Calculated properties

Task: estimate the PBE+U result for Gd3RuAu5 in R-3.
Answer: E_f -0.6 eV per atom